DFT results

HfZrO4 (Pc), Pt on Hf's site, net spin 1 μB at charge -1 and 0 μB at charge -2, in a metastable form at charge -1; r²SCAN (remark: this method missed its lab check); trap level Et − Ev (−/2−): 1.41 eV; trap depth Ec − Et (−/2−): 3.06 eV
tetragonal polymorph of Hf₀.₅Zr₀.₅O₂ (P42/nmc) with germanium replacing 18.8% of the host cations, relaxed lattice parameters and positions (zero stress), one Hf₁₃Zr₁₃Ge₆O₆₄ SQS, no configurational averaging; HSE06 on r²SCAN+rVV10 geometries (remark: the same calculation in r2SCAN+rVV10 missed its lab check; the polar phase is strongly distorted; the tetragonal cell is distorted, and is tetragonal only on average); relative energy with respect to the ferroelectric Pca2_1 phase: -35.4 meV per formula unit
formation of the H₂O⁺/SnF₄⁻ ion pair in electron collisions with free SnF₄(OH₂) molecules; B2GP-PLYP-D3(BJ)//ωB97X-D3(BJ) (remark: not checked against measurements); 0 K thermochemical limit for the reaction: 10.71 eV
amorphous WO3 with 4.1 OH per nm² (a model of tungsten's native oxide), inhibitor layer of aniline (bound by aniline + OH* → C6H6N* + H2O), 1.46 nm² cell, 0.7 molecules per nm²; r²SCAN+rVV10 (remark: one patch of a glass that a learned potential made; this layer may not form); fraction of the surface shadowed by the molecules' van der Waals spheres: 0.19; diameter of the largest opening between the molecules: 9.1 Å; mean height of the topmost atoms of the molecules above the surface: 4.1 Å